Simulation summary

r2SCAN+rVV10 predicts that AgGaSnSe4 (space group I-4, No. 82) has an electron density of states mass of 0.18 m_e, an effective density of conduction states at 300 K of 2e+18 per cm³, a distance to the next conduction band of 1.54 eV, a hole mass of 1.0 m_e, a hole density of states mass of 4.8 m_e and an effective density of valence states at 300 K of 2.7e+20 per cm³. r2SCAN predicts that SmPO4 (space group P2_1/c, No. 14) has an electron density of states mass of 1.6 m_e, an effective density of conduction states at 300 K of 5.3e+19 per cm³, a distance to the next conduction band of 0.00 eV, a hole mass of 4.4 m_e, a hole density of states mass of 5.2 m_e and an effective density of valence states at 300 K of 3e+20 per cm³.